amorphous InGaZnO4 of low density (5.24 g/cm³), O atom (bonded to 2 In and 1 Ga at 1.80 to 2.11 Å), defect-free, quenched sample 1 | r²SCAN with semicore states (remark: such values missed their lab check; a learned potential made the glass) | NQCC C_Q for ¹⁷O 5.21 MHz
a-InZnO (In:Zn = 1:1), O atom (bonded to 1 In and 3 Zn; 3.23 Å from the defect) at an O vacancy (charge +2; the missing O was bonded to 1 In and 3 Zn; nearest metals Zn at 2.3 Å, Zn at 2.3 Å, Zn at 2.5 Å, In at 2.5 Å and Zn at 3.0 Å) | HSE06 on r²SCAN geometries (remark: such values missed their lab check; a learned potential made the glass) | NQCC C_Q for ¹⁷O -2.91 MHz
a-In–Ga–Zn–O with cation ratio In:Ga:Zn = 2:3:1, O atom (bonded to 1 In, 1 Ga and 2 Zn at 1.88 to 2.15 Å), quenched structure 1, no defects | LAK on r²SCAN geometries (remark: such values missed their lab check; a learned potential made the glass) | NQCC C_Q for ¹⁷O 2.96 MHz
a-InGaO (In:Ga = 1:1), O atom (bonded to 1 In and 2 Ga; 2.51 Å from the defect) (the lower in coupling of 2 such) at interstitial H (charge -1; as H on metal; nearest metals Ga at 1.6 Å, In at 1.9 Å, Ga at 2.7 Å, In at 2.9 Å and Ga at 3.0 Å) | LAK on r²SCAN geometries (remark: such values missed their lab check; a learned potential made the glass; usually not the lowest form at this charge) | NQCC C_Q for ¹⁷O 4.48 MHz